Calculated properties

Within r2SCAN+rVV10//rev-vdW-DF2, HCHO adsorbed on Mo(110) precovered with 1.1 PhMe per nm² (periodic surface cell of 1.75 square nanometres) (remark: the same calculation in rev-vdW-DF2 missed its lab check on clean surfaces; the clean surface's cell may differ in width) is found to have a weakening of adsorption relative to the clean surface (positive if weaker) of -0.01 eV.